- α-cristobalite SiO2(101) surface with 4.9 single silanol groups per nm², band of the rock of NH2 bonded to Mo (one mode per cell) at the reacting site after the step O-MoCl4* + NH3 → O-MoCl3(NH2)* + HCl (earlier: MoCl5 binds at O-H and loses Cl as HCl), A_cell = 1.6 nm²: r2SCAN+rVV10 (remark: such values missed their lab check in r2SCAN+rVV10; the product may have lower forms) harmonic vibrational frequency 759 1/cm, harmonic band position after H → D exchange 577 1/cm